Computed values

| Compound | Space group | Case | Theory | Result |
|---|---|---|---|---|
| NaCoTaO4 | P1 | - | r2SCAN+U | enthalpy of formation -2.44 eV/atom |
| VS | P63/mmc | - | DFT (r2SCAN) | max. atomic moment 2.22 μ_B; net magnetization 0.00 T; energy of the lowest non-ferromagnetic order relative to the ferromagnetic state -353 meV per magnetic atom |
| Sc2FeRh | Fm-3m | (110)-oriented surface | DFT (r2SCAN) | γ_surf 1.63 J/m^2 |
| Al2Mo4O9 | P-3c1 | transition: Néel | HSE06 fit to orders, Monte Carlo | Néel temperature from HSE06 energy mapping 1248 K |